First-principles data

- TaSiC₂ [P6₃mc, no. 186]: MACE-MPA-0 (machine-learned potential) cell volume per atom 12.3 A^3/atom